Simulation summary

HSE06+D3(BJ)//r²SCAN+rVV10 predicts that Mn_6 on unpassivated Si(100) p(2×2) (buckled-dimer reconstruction) (putative global minimum, unreacted with the surface) (remark: the same calculation in r2SCAN+rVV10 missed its lab check; an atom lies within the surface; the flat form isn't level) has an average binding energy per atom of the supported cluster, free-atom reference (positive = bound) of 2.83 eV. PBEsol gives Nb_5 on unpassivated Ge(100) p(2×2) (buckled-dimer reconstruction) (putative global minimum, unreacted with the surface) (remark: the same calculation in r2SCAN+rVV10 missed its lab check; an atom lies within the surface; rests on an intact structure that is metastable against reacting with the surface; the program warned about an electronic state) an average binding energy per atom of the supported cluster, free-atom reference (positive = bound) of 6.75 eV. PBEsol predicts that the Pt_n cluster (n = 5) adsorbed on a 1T-phase PtSe$_2$ monolayer (putative global minimum, unreacted with the surface) (remark: the same calculation in r2SCAN+rVV10 missed its lab check; rests on an intact structure that is metastable against reacting with the surface; the program warned about an electronic state) has an average binding energy per atom of the supported cluster, free-atom reference (positive = bound) of 4.55 eV. rev-vdW-DF2 gives Nb_3 on clean AlN(10$\bar{1}$0) (putative global minimum, unreacted with the surface) (remark: the same calculation in r2SCAN+rVV10 missed its lab check; the program warned about an electronic state; the flat form isn't level) an average binding energy per atom of the supported cluster, free-atom reference (positive = bound) of 5.47 eV. rev-vdW-DF2 gives a 2-atom Nb cluster on a free monolayer of MoS2, with one top S in 16 missing (lowest form found, unreacted with the surface) (remark: the same calculation in r2SCAN+rVV10 missed its lab check; rests on an intact structure that is metastable against reacting with the surface; the program warned about an electronic state; the flat form isn't level) an average binding energy per atom of the supported cluster, free-atom reference (positive = bound) of 5.61 eV. HSE06+D3(BJ)//r²SCAN+rVV10 gives a 2-atom Ti cluster on hydroxylated monoclinic HfO2(-111), with 2.3 terminal OH and 2.3 bridging OH per nm² (lowest form found, including any reaction with the surface) (remark: the same calculation in r2SCAN+rVV10 missed its lab check; it reacts with the surface, and a lower structure may well be missing) an average binding energy per atom of the supported cluster, free-atom reference (positive = bound) of 2.98 eV. PBEsol predicts that a 5-atom Nb cluster on Ta(110) (lowest form found, unreacted with the surface) (remark: the same calculation in r2SCAN+rVV10 missed its lab check; the program warned about an electronic state) has an average binding energy per atom of the supported cluster, free-atom reference (positive = bound) of 7.23 eV. rev-vdW-DF2 gives a 6-atom Sn cluster on β-Si3N4(10-10) with 4.5 NH2 and 4.5 NH per nm² (lowest form found, unreacted with the surface) (remark: the same calculation in r2SCAN+rVV10 missed its lab check; the program warned about an electronic state) an average binding energy per atom of the supported cluster, free-atom reference (positive = bound) of 2.82 eV.